Simulation summary

## gaseous BCl
PBE0-D3(BJ) results
B-Cl distance (centre to ligand): 1.717 Å
intrinsic atomic orbital charge on the central B: -0.04 e
Bader charge on the central B: 0.76 e

## gaseous BCl3(NMe3)
PBE0-D3(BJ) results
B-Cl distance (centre to ligand): 1.836 Å
B-N distance (centre to ligand): 1.648 Å
intrinsic atomic orbital charge on the central B: 0.12 e
Bader charge on the central B: 2.04 e